Calculated properties

DFT-PBEsol run on orthorhombic hafnium oxide (HfO2) (Pca2_1), O monovacancy neighboring a S-for-O substitution (VO–SO), in the lowest-lying minimum on its diffusion path (remark: a rival form or path lies close; not checked against measurements) finished: relaxation volume (charge +2, Fermi level at the valence band top) = 11.7 Å³, relaxation volume (charge +2, Fermi level at the conduction band bottom) = 15.3 Å³
DFT-PBEsol run on C54 titanium disilicide (Fddd), Ta-for-Ti substitution (TaTi) (remark: not checked against measurements) finished: relaxation volume = 1.3 Å³, slope of the formation energy with tensile biaxial strain in the (001) plane = -24 meV/%, slope of the formation energy with tensile strain under uniaxial stress along [100] = -14 meV/%
DFT-HSE06 run on 4H-silicon carbide (P6_3mc), H at an interstitial site neighboring a P-for-Si substitution (H_i–P_Si), ground-state structure at each charge state q (remark: not checked against measurements) finished: relaxation volume (charge 0) = 0.0 Å³, slope of the formation energy with tensile biaxial strain in the (001) plane (charge 0) = 19 meV/%, slope of the formation energy with tensile strain under uniaxial stress along [100] (charge 0, minimum over orientations) = -2 meV/%, slope of the formation energy with tensile strain under uniaxial stress along [100] (charge 0, maximum over orientations) = 12 meV/%
DD-r2SCAN run on C (Fd-3m), Re on C's site, in its lowest form at each charge finished: relaxation volume (charge +1, Fermi level at the valence band top) = 14.5 Å³, relaxation volume (charge +1, Fermi level at the conduction band bottom) = 15.4 Å³, slope of the formation energy with tensile biaxial strain in the (001) plane (charge +1, Fermi level at the valence band top) = -758 meV/%, slope of the formation energy with tensile strain under uniaxial stress along [110] (charge +1, Fermi level at the valence band top) = -375 meV/%